First-principles data

formula & system & theory & remark & ΔEel for the reaction [eV] & Gibbs free energy of reaction at 200 °C and 1 bar partial pressure of each gas [eV] & Gibbs free energy of reaction at 300 °C and 1 bar partial pressure of each gas [eV] & Gibbs free energy of reaction at 400 °C and 1 bar partial pressure of each gas [eV] \\
\hline
reaction Co(Me-amd)2(g) + 5/4 SiH4(g) → Co(s) + 5/4 [CH3][N]1[SiH]2[N]([CH3])[C]12[CH3](g) + 3/2 CH2NH(g) + 3/2 CH4(g) & Me-amd: N,N'-dimethylacetamidinate & r²SCAN+rVV10//rev-vdW-DF2 & this method missed its lab check, putting depositions too far uphill & -0.05 & -1.40 & -1.70 & -1.99 \\
the reaction 7 AlH3(N(CH3)3)(g) + 3 [CuCl]3(g) → Cu9Al4(s) + 3 AlCl3(g) + 7 N(CH3)3(g) + 21/2 H2(g) & - & rev-vdW-DF2 & this method missed its lab check, putting depositions too far uphill & -13.74 & -19.69 & -20.84 & -22.01 \\
5 TiI4 + 4 SiCl4 + 18 H2 → Ti5Si4 + 16 HCl + 20 HI (Ti5Si4 solid, all other species gaseous) & - & r²SCAN+rVV10//rev-vdW-DF2 & this method missed its lab check, putting depositions too far uphill & 28.78 & 21.57 & 20.18 & 18.81 \\
the reaction W(CO)6(g) + 6 NH3(g) → W(s) + 6 HCN(g) + 6 H2O(g) & - & rev-vdW-DF2 & this method missed its lab check, putting depositions too far uphill & 7.72 & 3.67 & 2.93 & 2.20 \\
the reaction 2 NiCp2(g) + 3 Al(C2H5)3(g) → Ni2Al3(s) + 4 CpH(g) + 9 C2H4(g) + 5/2 H2(g) & - & r²SCAN+rVV10//rev-vdW-DF2 & this method missed its lab check, putting depositions too far uphill & 4.68 & -2.83 & -4.19 & -5.52 \\
the reaction 5 MoO2Cl2(g) + 31/2 SiH3N(CH3)2(g) → Mo5Si3(s) + 5/2 SiCl4(g) + 31/2 CH3NCH2(g) + 10 SiO(g) + 31 H2(g) & - & optB88-vdW//rev-vdW-DF2 & this method missed its lab check, putting depositions too far uphill & 28.15 & 1.19 & -3.60 & -8.43 \\
reaction Cu(hfac)(cod)(g) + 1/2 SiH(CH3)3(g) → Cu(s) + 1/2 Si(CH3)3(OC(CF3)(CHC(CF3)(O)))(g) + 1/2 Hhfac(g) + cod(g) & Hhfac: hexafluoroacetylacetone (enol), cod: 1,5-cyclooctadiene, hfac: hexafluoroacetylacetonate & rev-vdW-DF2 & this method missed its lab check, putting depositions too far uphill & -0.28 & -0.74 & -0.84 & -0.93 \\
reaction MoH2Cp2(g) + 7 NH3(g) → MoN(s) + 2 C2H2(g) + 6 HCN(g) + 23/2 H2(g) & - & r²SCAN+rVV10//rev-vdW-DF2 & this method missed its lab check, putting depositions too far uphill & 17.98 & 7.85 & 6.28 & 4.68 \\
the reaction 1/2 [RuCl2(CO)3]2(g) + 3 [Al(CH3)2Cl]2(g) → RuAl2(s) + 4 Al(CH3)Cl2(g) + 3 CO(g) + 8 CH3(g) & - & RPBE//rev-vdW-DF2 & this method missed its lab check, putting depositions too far uphill & 15.17 & 5.89 & 4.20 & 2.52 \\
the reaction Hf(N(CH3)2)3Cp(g) + 2 SiH3Cl(g) → HfSi(s) + SiCl2(g) + 4 C2H4(g) + 3 HCN(g) + 5 H2(g) & - & rev-vdW-DF2 & this method missed its lab check, putting depositions too far uphill & 9.44 & 1.57 & 0.15 & -1.27 \\
reaction 1/2 [Cu(Me-amd)]2(g) + 7/6 [AlI3]2(g) + 7/2 H2(g) → CuAl2(s) + 1/3 AlH2(Me-amd)(g) + 2/3 CH3CHNCH3(g) + 2/3 HCN(g) + 7 HI(g) & Me-amd: N,N'-dimethylacetamidinate & optB88-vdW//rev-vdW-DF2 & this method missed its lab check, putting depositions too far uphill & 8.10 & 4.99 & 4.43 & 3.88 \\
reaction 5 Ti(CH3)2Cp2(g) + 3 SiH3CH3(g) → Ti5Si3(s) + 10 CpH(g) + 13/2 C2H4(g) + 6 H2(g) & - & rev-vdW-DF2 & this method missed its lab check, putting depositions too far uphill & 10.48 & -0.28 & -2.32 & -4.31 \\
reaction MoCl5(g) + 13 SiHCl3(g) → MoSi2(s) + 11 SiCl4(g) + 13/2 H2(g) & - & optB88-vdW//rev-vdW-DF2 & this method missed its lab check, putting depositions too far uphill & -3.74 & -4.63 & -4.76 & -4.90 \\
reaction RuCp2(g) + 25/3 O3(g) → Ru(s) + 10 CO2(g) + 5 H2O(g) & - & r²SCAN+rVV10//rev-vdW-DF2 & this method missed its lab check, putting depositions too far uphill & -67.23 & -70.62 & -71.42 & -72.20 \\
the reaction MoCp2Cl2(g) + 2 CH3CH(CH3)OH(g) → Mo(s) + 2 CpH(g) + 2 CH3C(CH3)O(g) + 2 HCl(g) & - & rev-vdW-DF2 & this method missed its lab check, putting depositions too far uphill & 2.67 & -0.19 & -0.70 & -1.20 \\
the reaction 5 Ni(Me-amd)2(g) + 7/2 Al(CH3)3(g) → Ni5Al3(s) + 1/2 Al(Me-amd)(CH3)2(g) + 19/2 CH3CHNCH3(g) + 19/2 HCN(g) + 19/2 CH4(g) & Me-amd: N,N'-dimethylacetamidinate & r²SCAN+rVV10//rev-vdW-DF2 & this method missed its lab check, putting depositions too far uphill & 3.30 & -11.56 & -14.35 & -17.10 \\
reaction Zr(CH3O)(MeCp)2(CH3)(g) + 3 SiH2I2(g) → ZrSi2(s) + MeCpH(g) + cyclo[C(CH2)CHCHCHCH](g) + SiI4(g) + 1/2 C2H4(g) + HCHO(g) + 3 H2(g) + 2 HI(g) & MeCpH: 1-methylcyclopentadiene & optB88-vdW//rev-vdW-DF2 & this method missed its lab check, putting depositions too far uphill & 5.95 & 2.13 & 1.45 & 0.77 \\
reaction 2 Zr(N(CH3)2)4(g) + 3 Al(CH3)3(g) -> Zr2Al3(s) + 8 CH3NCH2(g) + 4 H2(g) + 9 CH3(g), per formula unit of Zr2Al3 & - & r²SCAN+rVV10//rev-vdW-DF2 & this method missed its lab check, putting depositions too far uphill & 26.07 & 13.72 & 11.57 & 9.43 \\
reaction 7.17 W(s) + W(CO)6(g) → 0.1277 W17O47(s) + 6 WC(s) & - & optB88-vdW//rev-vdW-DF2 & this method missed its lab check, putting depositions too far uphill & -12.39 & -10.59 & -10.18 & -9.76 \\
reaction Ni(dmap)2(g) + 2 BH3(g) → Ni(s) + 2 BH2OCH(CH2N(CH3)2)(CH3)(g) + H2(g) & dmap: 1-dimethylamino-2-propoxide & rev-vdW-DF2 & this method missed its lab check, putting depositions too far uphill & -4.59 & -4.42 & -4.41 & -4.39 \\
reaction Ir(C2H4)2Cp(g) + 5/2 CH3OH(g) → Ir(s) + 9/2 C2H4(g) + 5/2 HCHO(g) & - & RPBE//rev-vdW-DF2 & this method missed its lab check, putting depositions too far uphill & 1.93 & -1.18 & -1.73 & -2.28 \\
reaction Ti(C6H6)2(g) + 2 SiH3Cl(g) → TiSi2(s) + 2 C6H6(g) + 2 H2(g) + 2 HCl(g) & - & optB88-vdW//rev-vdW-DF2 & this method missed its lab check, putting depositions too far uphill & -0.08 & -1.77 & -2.11 & -2.45 \\
the reaction HfF4(g) + 8 SiH2I2(g) → HfSi2(s) + 4 SiI4(g) + 2 SiF2(g) + 8 H2(g) & - & optB88-vdW//rev-vdW-DF2 & this method missed its lab check, putting depositions too far uphill & 2.49 & 0.15 & -0.27 & -0.71 \\
the reaction Ni(CH2CHCH2)Cp(g) + 2 Al(CH3)3(g) → NiAl(s) + 1/8 Al(CH3)2Cp(g) + 7/8 Al(CH2CHCH2)(CH3)2(g) + CpH(g) + 15/8 C2H4(g) + 7/4 H2(g) & - & optB88-vdW//rev-vdW-DF2 & this method missed its lab check, putting depositions too far uphill & 0.26 & -1.28 & -1.54 & -1.80 \\